Simulation summary

lead telluride(11-20) slab in No. 194, t_film = 9.0 Å by LDA (remark: doubtful: it includes the strain energy of another functional's geometry) -> surface energy per unit area 0.45 J m-2
NiSbTe in P213, (001) surface, 9.4 Å film by r2SCAN+rVV10 -> surface energy per unit area 0.65 J m-2
Mg₆In₂Ga(10-10) slab in No. 189, t_film = 6.9 Å by HSEsol+SOC (remark: doubtful: it includes the strain energy of another functional's geometry) -> surface energy per unit area 0.74 J m-2
Y₄SeS₂(10-11) slab in No. 166, t_film = 6.6 Å by r2SCAN+D3(BJ) -> surface energy per unit area 1.32 J m-2
Ta₂CN(110) slab in No. 36, t_film = 8.2 Å by rev-vdW-DF2 (remark: doubtful: it includes the strain energy of another functional's geometry) -> surface energy per unit area 3.18 J m-2
Ga₃Al₂PAs₄(010) slab in No. 8, t_film = 8.0 Å by r2SCAN+D3(BJ)-ATM -> surface energy per unit area 0.92 J m-2
TaWMo₄Al₂(11-20) slab in No. 166, t_film = 6.6 Å by EAM (force field) -> surface energy per unit area 1.69 J m-2
Ba₂PdCuP₂(11-20) slab in No. 187, t_film = 6.2 Å by HSE06 (remark: doubtful: it includes the strain energy of another functional's geometry) -> surface energy per unit area 0.77 J m-2
calcium triphosphide(100) slab in No. 12, t_film = 7.9 Å by LDA (remark: doubtful: it includes the strain energy of another functional's geometry) -> surface energy per unit area 1.28 J m-2
trinickel phosphide(001) slab in No. 63, t_film = 6.6 Å by LDA (remark: doubtful: it includes the strain energy of another functional's geometry) -> surface energy per unit area 2.38 J m-2
TaMn₅Al₄(101) slab in No. 123, t_film = 11.7 Å by PBEsol -> surface energy per unit area 2.52 J m-2
Sc4RhAu2Ag in R-3m, (10-10) surface, 6.8 Å film by N12 (remark: doubtful: it includes the strain energy of another functional's geometry) -> surface energy per unit area 1.43 J m-2
Cd3Hg2Se2Te3 in Cm, (010) surface, 9.0 Å film by PET-MAD-S 1.6 (machine-learned potential) -> surface energy per unit area 0.24 J m-2
Nb₄W₅(100) slab in No. 139, t_film = 14.4 Å by PBEsol -> surface energy per unit area 3.90 J m-2
Ru₂Co₃(100) slab in No. 12, t_film = 10.9 Å by r2SCAN+rVV10 (remark: doubtful: it includes the strain energy of another functional's geometry) -> surface energy per unit area 3.09 J m-2
TiCoNi₄Al₄(010) slab in No. 8, t_film = 8.1 Å by r2SCAN+rVV10 -> surface energy per unit area 2.10 J m-2